With RPBE on rescaled r2SCAN geometries, we obtain for the Ti-B pair (Ti on Cu's site and interstitial B) in Cu (Fm-3m) (108-site supercell) (remark: not checked against measurements; the lone B has another site of nearly the same energy; only an order of magnitude, with no vibrational entropy) a log₁₀ Keq for the pairing reaction X + Y ⇌ XY at 100 °C (dilute limit, concentrations normalized per host atom) of 4.3 and a log₁₀ Keq for the pairing reaction X + Y ⇌ XY at 400 °C (dilute limit, concentrations normalized per host atom) of 2.9.